crystal; system; functional; remark; result
gaseous Si(tBu)F2; name: (tert-butyl)difluorosilicon; PBE0-D3(BJ)//ωB97X-D3(BJ); not checked against measurements; "VIE 8.38 eV; AIE 7.35 eV; VEA 0.92 eV; VDE (anion) 2.11 eV"
gaseous VEtCl3; name: trichloro(ethyl)vanadium; ωB97M-V//ωB97X-D3(BJ); not checked against measurements; "VIE 8.96 eV; AIE 8.72 eV; VEA 2.92 eV; EA_ad 3.45 eV; VDE (anion) 3.88 eV"
gaseous GeMe(NMe2); name: (dimethylamido)(methyl)germanium; B2GP-PLYP-D3(BJ)//ωB97X-D3(BJ); not checked against measurements; "VIE 8.17 eV; AIE 7.77 eV; EA_ad 0.03 eV; VDE (anion) 0.37 eV"
gaseous Ru(cod)(CO)2; name: dicarbonyl(1,5-cyclooctadiene)ruthenium; B2GP-PLYP-D3(BJ)//ωB97X-D3(BJ); not checked against measurements; "VIE 7.79 eV; AIE 6.77 eV; VEA 0.79 eV; EA_ad 1.12 eV; VDE (anion) 1.55 eV"